First-principles data

At the harmonic transition-state theory on r2SCAN+rVV10//rev-vdW-DF2 level, the elementary step CH₃CH₂OH* ⟶ CH₂CH₂OH* + H* on a Ru(0001) surface precovered with hexafluoroacetylacetonate at 1.3 nm⁻² (1.59 nm² cell, hfac: hexafluoroacetylacetonate) (remark: the same calculation in rev-vdW-DF2 missed its lab check on clean surfaces' barriers; any barrier to entering the layer is left out) shows a log10 of the probability of reaction per impinging gas molecule at 300 °C, provided the layer does not block it of 0.0. According to HSE06 (partly with r2SCAN force constants) + T-matrix and Boltzmann transport, Niᵢ in 4H-silicon carbide (P6₃mc, hexagonal) (4H polytype, Q = +1 e, 1 unpaired electron(s), no phonon scattering by free carriers, 1×10²⁰ cm⁻³ of the defect, orientation-averaged) (remark: the same calculation in r2SCAN missed its lab check on dopants that give free carriers; the defect's scattering is probably a little low; leaves out scattering by the defect's spin or reorientation; rough, as its electronic state depends on the k-points) has a LTC at 300 K with the defect modelled as massless and altering only the interatomic force constants of 272 W/(m·K). At the r2SCAN+rVV10 level, the etch step (*O)3Si(OH) + HCl(g) → (*O)2SiCl(OH) + *OH (HCl breaking the Si-O back bond) on amorphous SiO₂ terminated with free OH groups at 1.4 per nm² (initial coordination shell of the reacting Si: 4 O at 1.62, 1.63, 1.65 and 1.66 Å, scissile bond 1.66 Å, supercell area 1.45 nm²) (remark: one patch of a glass that a learned potential made; one site of one small amorphous model; the surface is metastable, as it has a lower form) shows a length of the newly formed Si–Cl bond in the product of 2.08 Å and a length of the newly formed O–H bond in the product of 0.96 Å. At the transition-state theory with Eckart tunneling on r2SCAN-D4//ωB97X-D3(BJ) level, the oxidative addition reaction Rh(CH₂CHCH₂)(CO) + SiH₂Cl₂ → Rh(CH₂CHCH₂)(SiH₂Cl)Cl(CO) in the gas phase (remark: the same calculation in ωB97M-V missed its lab check on rates; part of the path wasn't followed, so the barrier may be higher; a lower saddle may exist; overstated, as the saddle lies below the reactants; may be far slower at low pressure) shows a base-10 logarithm of the limiting high-pressure rate constant k_∞ in cm³ molecule⁻¹ s⁻¹ at 100 °C of -9.6, a base-10 logarithm of the limiting high-pressure rate constant k_∞ in cm³ molecule⁻¹ s⁻¹ at 200 °C of -9.5, a base-10 logarithm of the limiting high-pressure rate constant k_∞ in cm³ molecule⁻¹ s⁻¹ at 300 °C of -9.6 and a base-10 logarithm of the limiting high-pressure rate constant k_∞ in cm³ molecule⁻¹ s⁻¹ at 400 °C of -10.1. According to HSE06 ΔSCF, an O atom (bonded to 1 Al at 1.78 Å and 2 Ga at 1.85 to 2.02 Å; 1.9 Å from the defect's centre; 0.7 Å into the amorphous Al2O3 from the interface) at an O vacancy (charge +2; 0.8 Å into the β-Ga2O3 from the interface) in a stack of amorphous-Al₂O₃/β-Ga₂O₃(2̄01) stack (remark: atoms' shifts narrowly missed their lab check; one small model of the interface; the glass has partly ordered; includes a wider rearrangement of the stack) has an O 1s CLS vs. the same atom with the defect absent of 0.62 eV. According to DD-PBE0 on HSE06 geometries, Zn_Al–Hᵢ in alpha-alumina (R3̄c, rhombohedral) (net charge +2, spin quantum number 1, approx. C1 local symmetry) has a N↑ − N↓ summed over all Al atoms of -0.04 electrons, a N↑ − N↓ summed over all H atoms of 0.00 electrons, a N↑ − N↓ summed over all O atoms of 2.04 electrons and a N↑ − N↓ summed over all Zn atoms of 0.00 electrons. At the r2SCAN+rVV10 level, one Zn atom on free-standing monolayer 1H-WSe2 with a vacancy of one W and three of its Se neighbours (cut from the upper face) (where it lands from above) (remark: this method missed its lab check) shows a z coordinate relative to the sheet's mid-plane of 0.25 Å. At the DD-PBE0 on HSE06 geometries level, C_O–W_Hf in monoclinic hafnium oxide (charge +1, spin 1/2, on the O site with 4 Hf at a mean 2.20 Å, about C1 symmetry, nucleus: C with 1 W at 1.91 Å and 3 Hf at 2.33 to 2.44 Å, part of the defect and with the most spin) (remark: this charge is never the stable one) shows an isotropic ¹³C hyperfine coupling constant of 36.5 MHz, a b(¹³C) (where A∥ = a + 2b) of 55.5 MHz and a net unpaired spin inside the atomic Voronoi polyhedron of 0.678 electrons. At the r²SCAN level, an O atom (bonded to 2 In and 1 Zn; 2.97 Å from the defect) at an O vacancy (charge 0; the missing O was bonded to 2 In and 1 Ga; nearest metals Ga at 1.4 Å, In at 2.0 Å, In at 2.0 Å, Ga at 3.1 Å and Zn at 3.1 Å) in amorphous InGaZnO4 of low density (4.75 g/cm³) (remark: not checked against measurements; a learned potential made the glass; with the core hole its sign may differ) shows an initial-state O 1s core-level binding energy shift relative to the O average in the defect-free film of -0.44 eV and a defect-induced initial-state shift in the O 1s binding energy of the same atom of 0.14 eV. According to finite-field PBEsol, those unreacted O-H bonds that were held in place (2 per cell) around the step O-H* + MoO2Cl2 → O-MoO2Cl* + HCl on hydroxylated (001) surface of monoclinic ZrO₂ with 7.5 bridging OH groups per nm² (1.1 nm² per periodic cell) (remark: not checked against measurements; each bond is taken as a local mode) has a sum of the infrared intensities of their stretching vibrations before the step, for light polarized along the surface normal of 11 km/mol. At the HSE06-D3(BJ)//r2SCAN+rVV10 level, the reaction SiH2(NEt2)2 → SiH2(NEt2)* + NEt2* (dissociative adsorption) on clean (101̄0) facet of wurtzite-phase ZnO (in-plane supercell area 1.34 nm²) (remark: not checked against measurements) shows a ΔE_ads before reaction (negative if bound) of -3.13 eV, an E(product) − E(separated reactants) of -2.09 eV and a ΔE_rxn from the separated reactants to the product, at the most favourable site found of -2.26 eV. According to rev-vdW-DF2 with HSE06 band edges, In_Zn in MgZn₇Se₈ (F4̄3m, cubic) (at the 4b lattice site of an ordered alloy, with 4 selenium neighbours averaging 2.47 Å from the site, atoms exchanged with the pure elemental phases) (remark: not checked against measurements) has a midgap formation energy of 0.53 eV and a thermodynamically stable charge state at E_F = E_VBM + E_g/2 of 1 e. At the ωB97X-D3(BJ) level, an intermediate of the gas-phase ligand exchange ScBr3 + Ga(CH3)3 → Sc(CH3)Br2 + Ga(CH3)2Br (singlet, with both the old and the new bonds) shows an entropy change from the isolated reactants at 298 K and 1 bar of -177.2 J/(mol K) and a Hirshfeld charge of the first reactant fragment of -0.11 e. According to PBE0-D3(BJ)//ωB97X-D3(BJ), the gas-phase ligand exchange Ir(acac)(cod) + TiCl4 → Ir(cod)Cl + Ti(acac)Cl3 (acac: acetylacetonate, cod: 1,5-cyclooctadiene) (remark: not checked against measurements) has an enthalpy change at 298 K from the separated reactants to the singlet activated complex of step 1 of 2 of -23.9 kJ mol⁻¹. According to PBEsol on HSE06 geometries, O_P–Si_Ga in cubic gallium phosphide (q = -1, S = 1/2, approximately C1 symmetry) (remark: this charge is never the stable one) has a N↑ − N↓ summed over all Ga atoms of 0.57 electrons, a N↑ − N↓ summed over all O atoms of 0.03 electrons, a N↑ − N↓ summed over all P atoms of 0.40 electrons and a N↑ − N↓ summed over all Si atoms of 0.01 electrons. At the r2SCAN+rVV10 level, EtOH adsorbed on hydroxylated MgO(111), with 13.1 bridging OH per nm² (1.09 intact molecules per nm²) shows a shortest H···acceptor distance in an O-H···O hydrogen bond from the adsorbate of 1.72 Å, a largest adsorption-induced change in O-H bond length of 0.033 Å, a largest change in C–C bond distance upon adsorption of 0.011 Å and a largest adsorption-induced change in C-O bond length of -0.011 Å. At the HISS level, C_Si–V_Ge in zincblende SiGe (chemically ordered alloy, total spin moment of 0 μ_B in the 0 charge state and 1 μ_B in the -1 charge state) (remark: the same atoms are lower as another defect; the spin is unsure; may be a broken-symmetry spin state; such values missed their lab check) shows a vertical optical emission energy, conduction band to defect, charge 0 before capture of 0.34 eV, a vertical excitation energy from the defect level to the CBM, initial charge state -1 of 0.98 eV, an E_em^vert (h⁺ capture, initial q = -1) of 0.38 eV and a vertical photoionisation energy for hole release from charge state 0 of 1.01 eV. At the r²SCAN level, an O atom (bonded to 2 In and 1 Ga; 2.66 Å from the defect) at interstitial H (charge -1; as H on metal; nearest metals In at 1.9 Å, In at 1.9 Å, Ga at 2.6 Å, In at 3.2 Å and Ga at 3.3 Å) in a-In-Ga-O (cation ratio In:Ga = 2:1) (remark: not checked against measurements; a learned potential made the glass; usually not the lowest form at this charge; includes a lasting rearrangement of the glass; without the cell's charged background, about 0.2 eV higher per unit of positive charge; with the core hole its sign may differ) shows an initial-state O 1s core-level binding energy shift relative to the O average in the defect-free film of -0.47 eV and a defect-induced initial-state shift in the O 1s binding energy of the same atom of 0.31 eV. At the HSE06 ΔSCF on r2SCAN geometries level, Te on Si's site next to Te on Si's site in diamond cubic Si (Fd-3m) (charge 0, atom: Te with 6 Si at 2.58 to 3.30 Å and 1 Te at 3.32 Å, part of the defect) (remark: such values missed their lab check, which had only other elements; one k-point can split like atoms by about 0.3 eV; less sure, as charge may have moved towards the hole) shows a ΔE_B(Te 3d) relative to Te_Si (q = +2) of -2.29 eV. At the ωB97X-D3(BJ) level, the gas-phase silylation Rh(Me-amd)(CO)2 + Si2H6 → Rh(SiH3)(CO)2 + SiH3N(C(CH3)(NCH3))(CH3) (Me-amd: N,N'-dimethylacetamidinate) shows a ΔS_TS (298 K, 1 bar, singlet, step 1 of 2, vs. separated reactants) of -174.9 J/(mol K) and a zero-point correction to the barrier measured from the separated reactants for step 1 of 2 on the singlet pathway of 5.8 kJ mol⁻¹. According to RPBE, S diffusion along the coincidence interface of Ru(0001) with Ti-terminated TiN(111) (16:13 coincidence cell, rotation angle 13.9°, TiN strained by 0.3% and 0.3%) (remark: the same calculation in r2SCAN missed its lab check; an idealized interface) has a diffusion activation energy along [21̄1̄0], including any defect formation of 2.64 eV, a diffusion activation energy along [011̄0], including any defect formation of 2.64 eV, an activation energy difference relative to bulk diffusion, along the easiest direction of -0.11 eV and an effective boundary activation energy with segregation, Q_gb + E_seg, minus the bulk activation energy (lowest-Q direction) of -1.83 eV. At the r2SCAN ΔSCF on HSE06 geometries level, an O atom (bonded to 3 Zr at 1.98 to 2.24 Å; 0.8 Å from the defect's centre; 1.5 Å into the amorphous ZrO2 from the interface) at an O vacancy (charge +2; 1.9 Å into the amorphous ZrO2 from the interface) in a stack of a-ZrO₂ on a-Al₂O₃ (remark: atoms' shifts narrowly missed their lab check; one small model of the interface; includes a wider rearrangement of the stack; atoms move off their sites; the defect has rebonded away from its first site) shows an O 1s XPS peak shift toward higher binding energy from the average position inside the amorphous ZrO₂ before the defect is introduced of 0.75 eV. According to rev-vdW-DF2, Ru(CH₃C(CH)C(CH₂)CH₃) on the Al/Ru-terminated RuAl(110) surface (remark: some starts fell apart, so it may be short-lived) has a shortest Ru_ads–Ru_surf distance of 2.32 Å, a closest Ru(ads)–Al(surf) contact of 2.37 Å, a closest C(ads)–Ru(surf) contact of 2.22 Å, a closest C(ads)–Al(surf) contact of 2.33 Å, a d_Ru–C of the adsorbed species of 2.07 Å and a r_max(C–C), adsorbate-internal bonds of 1.52 Å. According to ωB97X-D3(BJ), the gas-phase formation of TiCl₄ and Al(CH₃)Cl₂ from Ti(CH₃)Cl₃ and AlCl₃ via ligand exchange has a change in entropy from reactants to products at 298 K and 1 bar of 1.4 J/(mol K) and a zero-point vibrational energy contribution to the heat of reaction of 1.7 kJ mol⁻¹.